When Cs2CuCrCl6 (Fm-3m, No. 225) is calculated with r2SCAN+U, the total magnetic moment per atom is 0.0 μB/atom.